First-principles data

DFT-PBEsol gives the (101) Nb<sub>4</sub>CrSi<sub>3</sub> surface (I4/mcm) (4.4 Å film) an E<sub>surf</sub> of 2.51 J/m².
DFT-HSE06 gives a neutral Mn vacancy (V<sub>Mn</sub>) (12-fold site) in TiMn<sub>12</sub> (C2/m) (26-atom cell) a N(E) within ~0.4 eV of E<sub>F</sub> of 0.809 states/eV per atom.
DFT-r2SCAN gives the (100) YCu<sub>2</sub>Ga<sub>2</sub> surface (P4/nmm) (4.0 Å film) an average nearest-neighbor distance of 2.520 angstrom, a slab thickness d between the centres of the outermost atoms of 2.417 angstrom and a minimum distance between any two atoms of 2.433 angstrom.
HSEsol gives the (100) BeCd<sub>3</sub>S<sub>4</sub> surface (I-42m) (14.0 Å film) (remark: doubtful: it includes the strain energy of another functional's geometry) an E<sub>surf</sub> of 1.16 J/m².